DFT results

[GGA-PBE] L12 AuCu₃ (#221), (001) in-plane biaxial strain of +1.6%: density of states within about 0.2 eV of the Fermi energy = 0.293 states/eV per atom, energy difference ΔE with respect to the unstrained lattice = 2.057 meV per atom, half-trace of the in-plane stress tensor (compression negative) = 1.687 GPa